PdAu4 (space group Immm, No. 71) by EAM (force field) -> volume 17 Å³/atom
Ca2MgHgSb4 (space group I-4m2, No. 119) by r²SCAN -> volume 28 Å³/atom